Computed values

ωB97X-D3(BJ) gives the reactant complex of the gas-phase abstraction RuH2(PF3)4 + Cl → RuH(PF3)4 + HCl (doublet) a ruthenium–hydrogen distance for the bond that the reaction cleaves of 1.61 Å, a Mayer bond order of the Ru–H bond broken in the reaction of 0.78, a Cl–H distance (bond formed in the reaction) of 2.60 Å and a Mayer bond order of the new Cl–H bond made by the reaction of 0.03.